Computed values

MoP in P-6m2, Sn migration by the interstitial mechanism by DFT (r2SCAN) -> Q$_B$(Sn, TS) from Bader charge analysis 0.26 e, local magnetic moment on Sn in the transition state 0 μ_B, saddle-point relaxation volume 28.3 Å^3, shortest Sn–P separation in the transition-state geometry 2.30 angstrom, shortest Sn–Mo separation in the transition-state geometry 2.56 angstrom
added Sn atom in a-Ni$_{50}$Zr$_{50}$, inserted into the largest voids, then relaxed, average over sites by DFT (r2SCAN) (remark: a learned potential made the glass) -> Bader charge of Sn at rest -0.69 e, volume assigned to tin at rest by Bader partitioning of the charge density 23.2 Å^3, magnetic moment on Sn at its relaxed site 0 μ_B, equilibrium distance between Sn and the closest atom 2.58 angstrom
ZrB2 in P6/mmm, Sn migration by the vacancy mechanism, on Zr's site, paired with a vacancy of Zr by DFT (r2SCAN) -> Q$_B$(Sn, TS) from Bader charge analysis 0.65 e, local magnetic moment on Sn in the transition state 0 μ_B, saddle-point relaxation volume 5.1 Å^3, shortest Sn–B separation in the transition-state geometry 2.41 angstrom, shortest Sn–Zr separation in the transition-state geometry 2.68 angstrom
hydroxylated β-Ga$_2$O$_3$(010) surface with 5.8 terminal and 5.8 bridging OH groups per nm², Sn atom (in C4H13N2OSn; bonded to 2 N and O, and to 3 O of the surface) of the adsorbed product of the step O-Sn(NMe2)3* + H2O → O-Sn(NMe2)2(OH)* + HNMe2 (earlier: Sn(NMe2)4 binds at O-H and loses NMe2 as HNMe2), θ = 0.73 nm⁻² by r2SCAN on r2SCAN+rVV10 geometries (remark: the product may have lower forms) -> initial-state Bader charge of Sn (no core hole) 2.40 e, net Bader charge of the core-ionized tin atom, core-hole charge included 2.65 e, extra electrons in the adsorbate's Bader volumes with the core hole relative to the ground state (overestimate of charge transfer) 0.36
tetragonal SnO, hydrogen–fluorine defect pair (H$_{\mathrm{i}}$–F$_{\mathrm{O}}$), in the q = 0 charge state by DFT (r2SCAN) -> mean QTAIM charge q(Sn) of 2 atoms 2.3 Å from the centre of the defect 1.21 e, mean QTAIM charge q(Sn) of 2 atoms 2.5 Å from the centre of the defect 1.37 e, mean QTAIM charge q(O) of 2 atoms 2.5 Å from the centre of the defect -1.31 e, mean QTAIM charge q(O) of 2 atoms 2.6 Å from the centre of the defect -1.31 e, O Bader charge (one atom, 3.8 Å from the defect center) -1.31 e, mean QTAIM charge q(Sn) of 2 atoms 4.2 Å from the centre of the defect 1.33 e